First-principles data

clean Ru(0001), reaction Hf(NMe2)4 → Hf(NMe2)3* + NMe2* (Hf(NMe2)4 = tetrakis(dimethylamido)hafnium), 1.01 nm² surface unit cell, gas-phase pressure of 10 Pa by transition-state theory on r²SCAN+rVV10 (remark: this method missed its lab check on sticking probabilities; crowded by its periodic images; with estimated vibrations) => log10(ν / s⁻¹) of the reaction out of the adsorbed state at 250 °C 13.1, log10 of the surface reaction rate constant relative to the adsorbed state, k in s⁻¹, T = 250 °C 5.9
amorphous SiO2 with 4.1 OH per nm², reaction O-[C3H9Si]* + Ru(acac)2(CO)2 → O-Ru(acac)(CO)2* + [C3H9Si]acac (Ru(acac)2(CO)2 = bis(acetylacetonato)dicarbonylruthenium) at a full inhibitor layer of (dimethylamino)trimethylsilane (bound by SiMe3(NMe2) + H* → SiC3H9* + C2H7N; 2.8 per nm²), less one molecule per cell,, 1.45 nm² cell, gas at 10 Pa by transition-state theory on r²SCAN+rVV10 (remark: not checked against measurements; a higher saddle may lie on the way; crowded by its periodic images; one patch of a glass that a learned potential made; the slab has a lower form; with estimated vibrations) => log10(ν / s⁻¹) of the reaction out of the adsorbed state at 250 °C 11.0, log10 of the surface reaction rate constant relative to the adsorbed state, k in s⁻¹, T = 250 °C -18.2